DFT results

[HSE06] cubic Pb2CrTaO6 (Fm-3m): calculated minimum direct band gap = 3.65 eV, calculated band-gap energy (incl. SOC) = 3.30 eV
[HSE06] monoclinic Cu2V2O7 (C2/c): calculated minimum direct band gap = 3.07 eV
[HSE06] BaCoIO6 (P312): calculated minimum direct band gap = 4.22 eV, calculated band-gap energy (incl. SOC) = 4.10 eV, calculated minimum vertical band gap in the presence of SOC = 4.16 eV
[HSE06] rhombohedral Fe3CrSn2(PO4)6 (R3): calculated minimum direct band gap = 1.71 eV, calculated band-gap energy (incl. SOC) = 1.64 eV
[HSE06] trigonal Rb3SrMg2F9 (P-3m1): calculated minimum direct band gap = 9.00 eV, calculated band-gap energy (incl. SOC) = 8.92 eV
[HSE06] LiLuW2O8 (P2/c): calculated minimum direct band gap = 5.24 eV, calculated band-gap energy (incl. SOC) = 5.10 eV, calculated minimum vertical band gap in the presence of SOC = 5.22 eV
[HSE06] monoclinic AgZnPO4 (P2_1/c): calculated minimum direct band gap = 3.67 eV, calculated band-gap energy (incl. SOC) = 3.56 eV
[HSE06] Ba2Si (Fm-3m): calculated minimum direct band gap = 0.39 eV, calculated band-gap energy (incl. SOC) = 0.33 eV, calculated minimum vertical band gap in the presence of SOC = 0.33 eV
[HSE06] maghrebite (MgAl2(AsO4)2(OH)2·8H2O): calculated minimum direct band gap = 6.39 eV, calculated band-gap energy (incl. SOC) = 6.30 eV
[HSE06] monoclinic MnSb4Se7 (Cm): calculated minimum direct band gap = 0.92 eV, calculated band-gap energy (incl. SOC) = 0.76 eV
[GW (G0W0@r2SCAN)] monoclinic Sr2Zn2P3 (C2/m): calculated minimum direct band gap = 1.08 eV, QP weight at the VBM = 0.76, QP renormalization factor Z_CBM = 0.78, calculated band-gap energy (incl. SOC) = 1.04 eV, calculated minimum vertical band gap in the presence of SOC = 1.08 eV
[HSE06] AgNO2 (C2): calculated minimum direct band gap = 3.32 eV, calculated band-gap energy (incl. SOC) = 2.73 eV
[HSE06] monoclinic C4H10N4Si (P2_1): calculated minimum direct band gap = 6.83 eV, calculated band-gap energy (incl. SOC) = 6.82 eV
[HSE06] orthorhombic TaO(PO4) (Pnma): calculated minimum direct band gap = 4.60 eV, calculated band-gap energy (incl. SOC) = 4.55 eV, calculated minimum vertical band gap in the presence of SOC = 4.55 eV
[r2SCAN+U+rVV10] monoclinic CuAsF5 (C2/c): calculated minimum direct band gap = 3.09 eV
[HSE06] orthorhombic LiBaNpTe3 (Cmcm): calculated minimum direct band gap = 1.40 eV
[r2SCAN+rVV10] Cs3LiPa2Se6 (C2/m): calculated minimum direct band gap = 0.79 eV, calculated band-gap energy (incl. SOC) = 0.63 eV
[HSE06] PbBi2Po4 (R-3m): calculated minimum direct band gap = 0.25 eV, calculated band-gap energy (incl. SOC) = 0.00 eV
[HSE06] EuAl2S4 (Cccm): calculated minimum direct band gap = 3.22 eV
[HSE06] triclinic C16H12Cl2HgN4O2 (P-1): calculated minimum direct band gap = 3.48 eV, calculated band-gap energy (incl. SOC) = 2.85 eV, calculated minimum vertical band gap in the presence of SOC = 3.48 eV
[HSE06] MgCdNp2O8 (Cmmm): calculated minimum direct band gap = 3.30 eV
[GW (G0W0@r2SCAN)] cubic Mg4P6N12S (I-43m): calculated minimum direct band gap = 7.24 eV, QP weight at the VBM = 0.80, QP renormalization factor Z_CBM = 0.84
[HSE06] monoclinic Na3Nd2DyTe6 (C2/m) (remark: 4f levels left out): calculated minimum direct band gap = 2.31 eV, calculated band-gap energy (incl. SOC) = 1.42 eV, calculated minimum vertical band gap in the presence of SOC = 2.20 eV
[HSE06] monoclinic Na2AgPaSe4 (P2/m): calculated minimum direct band gap = 1.39 eV, calculated band-gap energy (incl. SOC) = 1.23 eV, calculated minimum vertical band gap in the presence of SOC = 1.23 eV